{"formula": "Cu2SiSe4", "sg": "I-42m", "case": "(101) surface, 18.9 Å film", "xc": "WC", "workfunction [eV]": 5.54}
{"formula": "Al5Ba4CaSn", "sg": "P-6m2, No. 187", "case": "Bi substitutional on Sn, 1 in 4", "xc": "DFT-PBEsol", "remark": "doubtful", "substitution energy E_sub [eV]": -0.53}
{"formula": "(010) BiRuSb surface", "sg": "P21/c, No. 14", "case": "13.6 Å film", "xc": "hybrid DFT (HSE06)", "theoretical bandgap energy [eV]": 0.36}
{"formula": "GeSnTe2", "sg": "Pm, No. 6", "case": "In substitutional on Ge (site 2 of 2), 1 in 8", "xc": "r²SCAN-L", "remark": "doubtful: it includes the strain energy of another functional's geometry", "substitution energy E_sub [eV]": -0.50}
{"formula": "Ba4Ca5", "sg": "I4/mmm, No. 139", "case": "La substitutional on Ba, 1 in 12", "xc": "r²SCAN+SOC", "average DOS within approximately ±0.4 eV of the Fermi level [states/eV per atom]": 1.468}
{"formula": "(100) BaIrRhSn2 surface", "sg": "I-4m2, No. 119", "case": "6.7 Å film", "xc": "DFT (r2SCAN)", "workfunction [eV]": 3.52}
{"formula": "scandium dioxide", "sg": "C2/m, No. 12", "case": "Zr substitutional on Sc, 1 in 8", "xc": "hybrid DFT (HSE06)", "theoretical largest gap near EF [eV]": 2.111, "theoretical gap between the highest occupied and lowest unoccupied levels [eV]": 0.000, "total magnetization of the cell [μB]": 1, "largest atomic spin magnetic moment [μB]": 0.241}
{"formula": "Sr2Pd4InAs3", "sg": "C222", "xc": "DFT (LDA)", "average DOS within approximately ±0.4 eV of the Fermi level [states/eV per atom]": 0.534}
{"formula": "calcium gallate", "sg": "Fd-3m, No. 227", "case": "neutral H interstitial, 28-atom cell", "xc": "DFT (r2SCAN)", "remark": "doubtful: the cells may differ in a second way, such as a distortion that only some of them made, so their differences needn't come from the stated change", "maximum host-atom displacement Δr_max [Å]": 0.971}
{"formula": "(11-20) Cu2Ga2MgSc surface", "sg": "P-3m1, No. 164", "case": "6.4 Å film", "xc": "hybrid DFT (HSE06)", "theoretical bandgap energy [eV]": 0.00}
{"formula": "CsSSe2V", "sg": "P-1, No. 2", "xc": "DFT-PBEsol", "average volume per atom [A^3/atom]": 28.0}
{"formula": "calcium hexafluorotitanate", "sg": "C2/m, No. 12", "case": "Lu substitutional on Ca, 1 in 4", "xc": "WC", "substitution energy E_sub [eV]": -0.04}
{"formula": "(10-10) PdSi2Y3Zn3 surface", "sg": "P-62m, No. 189", "case": "17.6 Å film", "xc": "DFT (r2SCAN)", "workfunction [eV]": 2.97}
{"formula": "C3N4Zr8", "sg": "C2/m, No. 12", "case": "neutral C-on-N antisite defect (site 2 of 3), 30-atom cell, from the pure elements", "xc": "DFT (r2SCAN)", "E_f [eV]": 1.47}
{"formula": "KNaLaNbO5", "sg": "P4/nmm", "case": "Ta substituting for Nb, 1 in 4", "xc": "DFT (r2SCAN)", "unit cell dimension a [Å]": 5.797, "unit cell dimension c [Å]": 8.272, "⟨dNN⟩ (dopant site, 5-fold coordination) [Å]": 1.935, "relative change in volume per atom [%]": 0.054}
{"formula": "Hf3Ni2Zn", "sg": "P4/mmm, No. 123", "xc": "GAM", "average DOS within approximately ±0.4 eV of the Fermi level [states/eV per atom]": 0.966}
{"formula": "CaIn4Zn", "sg": "Cmcm, No. 63", "xc": "MACE-MPA-0 (machine-learned potential)", "remark": "without LO-TO splitting", "maximum zone-center phonon frequency (no LO-TO splitting) [cm-1]": 149}
{"formula": "monoclinic Pt3Si", "case": "Ir substitutional on Pt (site 2 of 3), 1 in 24", "xc": "DFT-PBEsol", "average DOS within approximately ±0.4 eV of the Fermi level [states/eV per atom]": 0.376}
{"formula": "FeAlSi", "sg": "I4mm", "case": "neutral Si vacancy, 27-atom cell", "xc": "HISS", "average DOS within approximately ±0.4 eV of the Fermi level [states/eV per atom]": 0.198, "near-EF spin polarization [%]": -35.97, "total magnetization of the cell [μB]": 8.561, "largest atomic spin magnetic moment [μB]": 1.671}
{"formula": "(100) MoSi4Ti surface", "sg": "C2/m, No. 12", "case": "13.5 Å film", "xc": "DFT (r2SCAN)", "workfunction [eV]": 4.56}
{"formula": "(010) CoS4Zr2 surface", "sg": "Cm, No. 8", "case": "3.6 Å film", "xc": "DFT-PBEsol", "E_vac − E_CBM [eV]": 4.98}
{"formula": "V3CrMn", "sg": "Cmcm", "xc": "r²SCAN+rVV10", "formation energy from the elements [eV/atom]": -0.09}
{"formula": "Na3InP2O8", "sg": "C2/m", "case": "neutral He interstitial, 42-atom cell, from the pure elements", "xc": "r²SCAN+D3(BJ)", "remark": "doubtful: it includes the strain energy of another functional's geometry", "E_f [eV]": 0.58}
{"formula": "(110) Cr3Si4 surface", "sg": "I4/mmm, No. 139", "case": "6.4 Å film", "xc": "mBEEF", "average DOS within approximately ±0.2 eV of the Fermi level [states/eV per atom]": 0.472}